Simulation summary

At the PET-OMAD-S (machine-learned potential) level, SrCaMgAsBi in Cmc21 shows a Voigt–Reuss–Hill shear modulus of 22.22 GPa, a Young's modulus (Voigt–Reuss–Hill average) of 55.15 GPa, a ν_VRH of 0.241, a polycrystalline longitudinal sound velocity of 3.647 km s⁻¹, a polycrystalline transverse sound velocity of 2.131 km s⁻¹ and a ΘD (elastic) of 227.5 K.
According to r2SCAN, chalcopyrite BeGeP2 has a Voigt–Reuss–Hill shear modulus of 70.79 GPa, a Young's modulus (Voigt–Reuss–Hill average) of 168.7 GPa, a C11 of 161.5 GPa, a C12 of 55.61 GPa, a C13 of 54.88 GPa and a C33 of 165.6 GPa.
According to PET-MAD-S 1.6 (machine-learned potential), BaAuGa3 in I4mm, no. 107 has a Voigt–Reuss–Hill shear modulus of 30.90 GPa, a Young's modulus (Voigt–Reuss–Hill average) of 79.05 GPa, a C11 of 102.2 GPa, a C12 of 26.11 GPa, a C13 of 47.55 GPa and a C33 of 91.26 GPa.
At the MACE-MPA-0 (machine-learned potential) level, Rb3Tl2InO6 in C2/m shows a Voigt–Reuss–Hill shear modulus of 28.91 GPa, a Young's modulus (Voigt–Reuss–Hill average) of 76.32 GPa, a ν_VRH of 0.320, a polycrystalline longitudinal sound velocity of 3.918 km s⁻¹, a polycrystalline transverse sound velocity of 2.016 km s⁻¹ and a ΘD (elastic) of 261.2 K.
According to MACE-MPA-0+D3(BJ) (machine-learned potential), InGa3Sb4 in Pm, no. 6 has a Voigt–Reuss–Hill shear modulus of 24.18 GPa, a Young's modulus (Voigt–Reuss–Hill average) of 62.80 GPa, a ν_VRH of 0.299, an empirical Vickers hardness estimate of 3.651 GPa, a polycrystalline longitudinal sound velocity of 3.879 km s⁻¹ and a polycrystalline transverse sound velocity of 2.079 km s⁻¹.
According to PET-OMAD-S (machine-learned potential), α-CdSO4 in Pmn21 (at 2 GPa) has a Voigt–Reuss–Hill shear modulus of 28.87 GPa, a Young's modulus (Voigt–Reuss–Hill average) of 77.07 GPa, a ν_VRH of 0.335, a polycrystalline longitudinal sound velocity of 4.902 km s⁻¹, a polycrystalline transverse sound velocity of 2.442 km s⁻¹ and a ΘD (elastic) of 357.1 K.
According to PET-OMat-S (machine-learned potential), Hf2Ni2Sn in Cmmm has a Voigt–Reuss–Hill shear modulus of 62.26 GPa, a Young's modulus (Voigt–Reuss–Hill average) of 160.3 GPa, a ν_VRH of 0.287, a polycrystalline longitudinal sound velocity of 4.299 km s⁻¹, a polycrystalline transverse sound velocity of 2.348 km s⁻¹ and a ΘD (elastic) of 300.6 K.
At the PET-OMat-S (machine-learned potential) level, Y3ZnHgIn in I4/mmm, no. 139 shows a Voigt–Reuss–Hill shear modulus of 24.78 GPa, a Young's modulus (Voigt–Reuss–Hill average) of 65.22 GPa, a maximum zone-centre phonon frequency ω_max of the modelled cell of 171.2 cm-1, an energy of mixing ΔE_mix (reference states: Y3Zn2In and Y3Hg2In, both in space group P4/mmm) of 14.28 meV/atom, a ν_VRH of 0.316 and a polycrystalline longitudinal sound velocity of 3.601 km s⁻¹.